amorphous InGaZnO₄, O atom (bonded to 1 In, 1 Ga and 1 Zn; 3.06 Å from the defect) at interstitial H (charge +1; as a hydroxyl; nearest metals Zn at 2.3 Å, Zn at 2.3 Å, Zn at 2.6 Å, Zn at 2.6 Å and In at 2.8 Å) | r2SCAN (remark: such values missed their lab check; a learned potential made the glass) | oxygen-17 quadrupolar coupling C_Q: 3.79 MHz | electric field gradient asymmetry parameter: 0.63